With transition-state theory on HSE06-D3(BJ)//r2SCAN+rVV10, we obtain for the reaction Mo(NMe2)3* + H2 → MoH(NMe2)2* + HNMe2 on Si(100)-(2×1), with one H on each dimer atom, carrying the product of Si-H* + Mo(NMe2)4 → Si-Mo(NMe2)3* + HNMe2 (surface cell area 1.18 nm², p = 10 Pa) (remark: not checked against measurements; a lower path may exist; the precursor's own reaction is doubtful) an activation energy of the reaction from the adsorbed state, from the local Arrhenius slope at 250 °C of 0.99 eV, a log10 of the rate constant from the adsorbed state in s⁻¹ at 250 °C of 4.2, a log10(k_−1/s⁻¹) for the reverse step at 250 °C of 6.4 and a log10 of the reaction probability per surface collision at 250 °C of -11.4.